Computed values

K<sub>3</sub>BaCu<sub>7</sub>S<sub>6</sub> (C2/m) | DFT-r2SCAN | ρ<sub>calc</sub>: 4.08 g/cc | signed distance to the hull of all other phases (positive above): -8 meV atom⁻¹ | cohesion energy: 3.79 eV per atom
yttrium ruthenate (Y<sub>2</sub>Ru<sub>2</sub>O<sub>7</sub>) (Fd-3m) | DFT-r2SCAN | ρ<sub>calc</sub>: 6.25 g/cc | signed distance to the hull of all other phases (positive above): -19 meV atom⁻¹ | cohesion energy: 6.16 eV per atom
Sr3PbMn4O12 (Im-3m) | r²SCAN+U | ρ<sub>calc</sub>: 6.63 g/cc | signed distance to the hull of all other phases (positive above): 68 meV atom⁻¹
ScCoSi3 (Cmmm) | DFT-r2SCAN | ρ<sub>calc</sub>: 4.15 g/cc | signed distance to the hull of all other phases (positive above): 19 meV atom⁻¹ | cohesion energy: 5.12 eV per atom | D(E<sub>F</sub>): 0.42 per eV per atom
orthorhombic SrCuO<sub>2</sub> | r²SCAN+rVV10 | ρ<sub>calc</sub>: 5.41 g/cc | signed distance to the hull of all other phases (positive above): -3 meV atom⁻¹ | cohesion energy: 4.93 eV per atom [measured: density 5.32 g/cm³ (single crystal, X-ray density)]
Rb2MnBr4 (I4/mmm) | DFT-r2SCAN | ρ<sub>calc</sub>: 3.73 g/cc | signed distance to the hull of all other phases (positive above): 4 meV atom⁻¹ | cohesion energy: 3.12 eV per atom
ThCo2Si2 (I4/mmm) | DFT-r2SCAN | ρ<sub>calc</sub>: 8.62 g/cc | signed distance to the hull of all other phases (positive above): -103 meV atom⁻¹ | cohesion energy: 5.69 eV per atom | D(E<sub>F</sub>): 0.52 per eV per atom
K<sub>5</sub>CoO<sub>2</sub>S (P4/mmm) | r²SCAN+rVV10 | ρ<sub>calc</sub>: 2.27 g/cc | signed distance to the hull of all other phases (positive above): -5 meV atom⁻¹ | cohesion energy: 3.29 eV per atom
CsCuAu<sub>2</sub>Te<sub>2</sub> (Cccm) | DFT-r2SCAN | ρ<sub>calc</sub>: 7.67 g/cc | signed distance to the hull of all other phases (positive above): 54 meV atom⁻¹ | cohesion energy: 3.07 eV per atom
Ag<sub>3</sub>Ni<sub>2</sub>F<sub>7</sub> (Amm2) | r²SCAN+U | ρ<sub>calc</sub>: 6.02 g/cc | signed distance to the hull of all other phases (positive above): 9 meV atom⁻¹
TiNbAl<sub>6</sub> (Cmmm) | DFT-r2SCAN | ρ<sub>calc</sub>: 4.00 g/cc | cohesion energy: 4.54 eV per atom | D(E<sub>F</sub>): 0.28 per eV per atom
(HPOF2)(PF3) (P21/m) | r²SCAN+D4 | ρ<sub>calc</sub>: 2.17 g/cc